With GGA-PBEsol, we obtain for LiAg2NbSe3S (#8) a mean electron effective mass of 1.13 m_e.
Calculations on Rb4CdP2 (#166) with r2SCAN+SOC yield a mean electron effective mass of 0.28 m_e.
With r2SCAN+rVV10, we obtain for RuNO2F6 (#65) (remark: doubtful) a mean electron effective mass of 6.14 m_e.
With optPBE-vdW, we obtain for Rb2Mg2SbBi (P4mm) a mean electron effective mass of 0.09 m_e.
Calculations on Sr3In4O9 (#155) with MGGAC yield a mean electron effective mass of 0.33 m_e.
Calculations on AgAlTe2 (#84) with r²SCAN yield a mean electron effective mass of 1.17 m_e.
With r2SCAN+rVV10, we obtain for InAl3Ga3P4Sb3 (#8) a mean electron effective mass of 0.36 m_e.
Calculations on Ag2CuAsO4 (#1) with HSE06 yield a mean electron effective mass of 0.59 m_e.